Simulation summary

[RPBE on rescaled rev-vdW-DF2 geometries] Mg in place of one Mo atom in the top plane of the stepped Mo(321) surface (remark: the same calculation in rev-vdW-DF2 missed its lab check on pure metals): ΔE_sub (Mg from Mg(s), Mo to Mo(s)) = -0.65 eV, seg. energy (ref. like site at depth 4.0 Å, negative favors this site) = -1.45 eV
[B3LYP-D4/C-PCM with no outer waters] aqueous-phase [Fe(C₂H₃N₃)(H₂O)₅]3+, octahedral, sextet, ligand bound by 1 ring N, protonated at ring N; ligand, in any protonation state: 1,2,3-triazole: Fe–N(ring) distance = 2.084 Å, min. Fe–water bond length = 2.019 Å, longest Fe–water bond distance = 2.058 Å
[ωB97M-V//ωB97X-D3(BJ)] gas-phase dissociation Ru(chd)(CO)2 → Ru(CO)2 + chd, chd: 1,3-cyclohexadiene (remark: not checked against measurements): BDE(0 K) = 2.69 eV
[DFT-r2SCAN] amorphous indium gallium zinc oxide with an atomic ratio of In:Ga:Zn = 2:1:3, O atom (bonded to 2 In and 2 Zn; 3.01 Å from the defect) at interstitial H (charge -1; as a hydroxyl; nearest metals In at 2.5 Å, Zn at 2.7 Å, In at 2.8 Å, In at 2.8 Å and In at 3.1 Å) (remark: not checked against measurements; a learned potential made the glass; it may ionize in a larger cell; metals trap two of the electrons, and in HSE06 such forms are almost never as stable as charge +1; includes a lasting rearrangement of the glass; without the cell's charged background, about 0.2 eV higher per unit of positive charge; with the core hole its sign may differ): ΔEB(O 1s, initial state) with respect to the pristine-film O average = 0.06 eV, change in the atom's initial-state O 1s binding energy on introducing the defect = 0.10 eV